Compound & Symmetry & Case & Method & Remark & Result \\
\hline
In3Sn & I4/mmm & - & DFT (PBEsol) & - & formation enthalpy 0.00 eV per atom \\
Ca$_{2}$MgO$_{3}$ & P-3m1 & - & rigid-ion Morse (force field) & - & atomic volume 12.2 Å³ per atom \\
Zr2In & C2/m & - & MACE-MPA-0 (machine-learned potential) & - & lowest zone-centre optic mode frequency (negative when imaginary) 79.84 cm^-1 \\
Ni$_{5}$Si & P-62m & - & DFT-LDA & - & D(E) averaged from about 0.2 eV below to about 0.2 eV above E$_{F}$ 1.247 states/eV per atom \\
Ta$_{2}$AuAl & I4/mmm & - & DFT (PBEsol) & - & D(E) averaged from about 0.2 eV below to about 0.2 eV above E$_{F}$ 0.557 states/eV per atom; mean Fermi velocity ⟨v$_{F}$⟩ 4.680 10⁵ m/s; G$_{Hill}$ 54.14 GPa; aggregate Young's modulus Y (VRH) 148.5 GPa; elastic stiffness constant C$_{11}$ 225.1 GPa; elastic stiffness constant C$_{12}$ 215.2 GPa \\
CaPt$_{3}$P & Pm & neutral Pt$_{Ca}$, relative to the pure elements, supercell of 30 atoms & r2SCAN meta-GGA & - & formation energy E$_{f}$ 3.57 eV \\
Al4GaB7P12 & P3m1 & middle pair & r2SCAN meta-GGA & doubtful: the reference from which the result counts may be unsound & pair interaction energy E$_{int}$ (negative values indicate attraction) -0.522 eV \\
ordered Mo$_{0.5}$W$_{0.5}$O$_{3}$ & P1 & - & HSE06 hybrid DFT & doubtful: it includes the strain energy of another functional's geometry & E$_{mix}$ (ref. MoO$_{3}$ and WO$_{3}$, both Cc) 0.287 meV per atom \\
beta-ZrSi & Cmcm & Ni$_{Si}$, 1/12 substitution & HSE06 hybrid DFT & - & D(E) averaged from about 0.4 eV below to about 0.4 eV above E$_{F}$ 0.348 states/eV per atom \\
Ga$_{6}$Al$_{2}$N$_{5}$As$_{3}$ & P1 & neutral Ga$_{As}$ (site 2 of 3), relative to the pure elements, supercell of 32 atoms & DFT (PBEsol) & doubtful: it relaxed to a cell whose proportions differ from the given one's by over 8% & formation energy E$_{f}$ 1.06 eV \\
Na3BS3 & C2/c & neutral F interstitial, 28-atom cell & HSE06 hybrid DFT & doubtful: the moment doesn't fit the electron count, so bands are partly filled on this k-mesh & theoretical largest spacing between adjacent energy levels near the Fermi level 3.142 eV; theoretical highest occupied to lowest unoccupied eigenvalue gap 0.000 eV; net spin magnetisation per cell 0.550 μ_B; highest spin moment of any atom 0.181 μ_B \\
(001) V$_{2}$MoAu surface & P4/nmm & d$_{slab}$ = 12.3 Å & BEEF-vdW & doubtful: it includes the strain energy of another functional's geometry & surface energy per unit area 1.00 J m-2 \\